r2SCAN+rVV10 shifted to the HSE06 gap predicts that tribarium diantimonide (Ba3Sb2) (space group I-42d, No. 122) has a refractive index at 589 nm (E ⊥ c) of 3.98 and a n_c(589 nm) of 4.01.

r2SCAN shifted to the HSE06 gap predicts that Ag5O2(PO4)2 (space group P-1, No. 2) has a refractive index at 33° from [001] at a wavelength of 589 nm of 2.25, a principal refractive index at 589 nm (35° from b) of 1.92 and a n(589 nm) at 43° from the a axis of 3.64.

r2SCAN shifted to the HSE06 gap with spin–orbit coupling predicts that CaBi2HfO6 (space group R3, No. 146) has a refractive index at 589 nm (E ⊥ c) of 2.38 and a n_c(589 nm) of 2.31.

r2SCAN+rVV10 shifted to the HSE06 gap predicts that NaTlRuCl6 (space group C2, No. 5) has a 589 nm index of refraction with vibration direction approximately normal to (100) of 2.14, a refractive index at 10° from [001] at a wavelength of 589 nm of 2.37 and an index of refraction along b at a wavelength of 589 nm of 2.40.

r2SCAN+rVV10 shifted to the HSE06 gap gives Na2LiTlBr4 (space group Cmcm, No. 63) an a-axis refractive index at 589 nm of 1.90, an index of refraction along b at a wavelength of 589 nm of 1.90 and a n_c(589 nm) of 1.88.

r2SCAN+rVV10 shifted to the HSE06 gap predicts that RbLi2PSe4 (space group I-42m, No. 121) has a refractive index at 589 nm (E ⊥ c) of 2.30 and a n_c(589 nm) of 2.25.

r2SCAN shifted to the HSE06 gap gives Pr2Ti2O5S2 (space group I4/mmm, No. 139) a refractive index at 589 nm (E ⊥ c) of 2.51 and a n_c(589 nm) of 2.52.

r2SCAN shifted to the HSE06 gap predicts that V3SiS6 (space group P63/mcm) has a refractive index at 589 nm (E ⊥ c) of 4.42 and a n_c(589 nm) of 3.08.

r2SCAN shifted to the HSE06 gap gives sodium hexafluoroplatinate (Na2PtF6) (space group P321, No. 150) a refractive index at 589 nm (E ⊥ c) of 1.54 and a n_c(589 nm) of 1.52. In the lab, it shows a refractive index of 1.448 (single crystal, least principal value) and a refractive index of 1.469 (single crystal, middle principal value).

r2SCAN+U shifted to the HSE06 gap gives Li3Fe2HP4O14 (space group P-1) a principal refractive index at 589 nm (30° from b) of 1.61, a refractive index at 24° from [001] at a wavelength of 589 nm of 1.62 and a principal refractive index at 589 nm (60° from b) of 1.66.

r2SCAN shifted to the HSE06 gap gives ErCu(TeO3)2Br (space group P21/c, No. 14) a refractive index at 6° from [001] at a wavelength of 589 nm of 1.94, an index of refraction along b at a wavelength of 589 nm of 2.02 and a 589 nm index of refraction with vibration direction approximately normal to (100) of 2.14.

r2SCAN shifted to the HSE06 gap predicts that Cs3La(N3)6 (space group P-1, No. 2) has a refractive index at 48° from [001] at a wavelength of 589 nm of 1.66, a n(589 nm) at 30° from the a axis of 1.87 and a refractive index at 42° from [001] at a wavelength of 589 nm of 2.06.

r2SCAN+U+rVV10 shifted to the HSE06 gap gives MnMo2F12 (space group P-1, No. 2) a refractive index at 43° from [001] at a wavelength of 589 nm of 1.70, a principal refractive index at 589 nm (16° from b) of 1.73 and a n(589 nm) at 43° from the a axis of 1.85.

r2SCAN shifted to the HSE06 gap predicts that RbMgAlH6 (space group Imma, No. 74) has an a-axis refractive index at 589 nm of 1.85, an index of refraction along b at a wavelength of 589 nm of 1.84 and a n_c(589 nm) of 1.84.

r2SCAN shifted to the HSE06 gap with spin–orbit coupling predicts that PbLa2Br2 (space group R-3m, No. 166) has a refractive index at 589 nm (E ⊥ c) of 2.24 and a n_c(589 nm) of 3.14.

r2SCAN+rVV10 shifted to the HSE06 gap gives (H3O)2HfF6 (space group P-3m1, No. 164) a refractive index at 589 nm (E ⊥ c) of 1.38 and a n_c(589 nm) of 1.36.